Calculated properties

GW (G₀W₀@PBEsol) gives GaAuCl4 in No. 12 (at 2 GPa) a calculated smallest direct gap of 4.146 eV.